[rev-vdW-DF2] CH3CO* → CH2CO* + H* on Ru(0001) (remark: this method missed its lab check): activation barrier from the adsorbed reactant = 0.43 eV
[rev-vdW-DF2] the reaction Al(CH3)Cl2* → AlCl2* + CH3* on Mo(321) (remark: this method missed its lab check): activation barrier from the adsorbed reactant = 0.36 eV, energy of the transition state relative to the gas-phase reactant = -2.76 eV